1. hexagonal Zn3Se2Te in P6_3mc, (10-10) surface plane, 3.5 Å slab: DFT-PBEsol theoretical minimum direct energy gap 1.879 eV
2. monoclinic TiGeO4 in C2/m, (110) surface plane, 7.0 Å slab: hybrid DFT (HSE06) theoretical minimum direct energy gap 4.636 eV